crystal & system & theory & remark & result \\
\hline
amorphous InGaZnO$_4$ with a low mass density of 5.24 g cm⁻³ & In atom (bonded to 5 O; 3.52 Å from the defect) at interstitial H (charge -1; as H on metal; nearest metals Zn at 1.6 Å, Zn at 2.6 Å, Ga at 2.7 Å, Zn at 3.1 Å and In at 3.1 Å) & r2SCAN meta-GGA & not checked against measurements; a learned potential made the glass; usually not the lowest form at this charge; without the cell's charged background, about 0.2 eV higher per unit of positive charge; with the core hole its sign may differ & In 1s binding energy shift without final-state effects, relative to the In average in the defect-free film -0.18 eV; ΔE$_B$(In 1s, initial state) with respect to the same site in the defect-free cell -0.14 eV \\
hydroxylated α-cristobalite SiO$_2$(101) with 4.9 single silanols per nm² & reaction O-AlMe2* + O3 → O-AlMe(CH2-OOOH)* (oxidant's insertion; following O-H* + AlMe3 → O-AlMe2* + CH4; the grafted Al is bonded to one O and one OH of the surface), 1.63 nm² cell & RPBE//r²SCAN+rVV10 & not checked against measurements; a lower path may exist; one determinant describes ozone poorly & activation barrier relative to the adsorbed state 0.91 eV; ΔE‡ measured from the infinitely separated reactants 0.87 eV; activation energy of the reverse reaction 1.81 eV \\